Calculations on the gas-phase reaction Sc(Me-amd)3 → Sc(Me-amd)2 + Me-amd (Me-amd: N,N'-dimethylacetamidinate) with a collision-limit estimate on ωB97M-V//PBE0-D3(BJ) with Lindemann falloff (remark: not checked against measurements) yield a log10 of an upper bound on the rate constant in s⁻¹ at 300 °C, in 100 Pa of N2 of -21.0.